First-principles data

With r²SCAN+rVV10, we obtain for the reaction P=O + HCl → P(Cl)-OH of one molecule with one P=O bond in borophosphosilicate glass with three B and two P to 14 Si (modelled as Si28B6P4O75) (at one 1.45 Å bond picked as typical, with the attacked P bonded to O at 1.45, O at 1.56, O at 1.56 and O at 1.58 Å, and the double bond's O to 1 P, at the transition state) (remark: the glass is a bond-switching model) a d(P–O) between the attacked P and the double bond's O of 1.56 Å, a P(attacked)–Cl(molecule) distance of 2.30 Å, a distance of the transferred hydrogen atom from the molecule's chlorine atom of 3.23 Å and an O–H distance for the double-bonded O and the transferred H of 0.99 Å.